Calculated properties

HSE06-D3(BJ)//r²SCAN+rVV10 predicts that the reaction Zr* + 4 F* + 3 Al(CH3)3(g) → Zr vacancy + ZrF(CH3)3(g) + 3 AlF(CH3)2(g) at a top Zr atom (originally bonded to 6 F) on β-ZrF4 (-111) surface (1.80 nm² cell) (remark: r2SCAN+rVV10 missed its lab check on which materials etch) has an overall reaction energy per atom removed of 3.37 eV.
ωB97M-V//r²SCAN+rVV10 predicts that the reaction Hf* + 4 F* + 2 Hacac(g) → Hf vacancy + HfF2(acac)2(g) + 2 HF(g) at a top Hf atom (originally bonded to 6 F) on a-HfF4 (1.39 nm² cell) (remark: r2SCAN+rVV10 missed its lab check on which materials etch; one site of one small amorphous model) has an overall reaction energy per atom removed of 2.30 eV.
ωB97M-V//r²SCAN+rVV10 gives the etch reaction AlF3(s) + HCOOH(g) → AlF2(HCOO)(g) + HF(g) of bulk AlF3 (R-3c) (remark: only r2SCAN+rVV10 has a lab check's verdict) an overall reaction energy per atom removed of 2.92 eV.
ωB97M-V//r²SCAN+rVV10 predicts that the reaction Al* + 3 F* + 2 H2O(g) → Al vacancy + AlF(OH)2(g) + 2 HF(g) at a top Al atom (originally bonded to 3 O and 3 F) on fluorinated α-Al2O3(0001), θ(F) = 15.3 nm⁻² (1.37 nm² cell) (remark: r2SCAN+rVV10 missed its lab check on which materials etch) has an overall reaction energy per atom removed of 5.57 eV.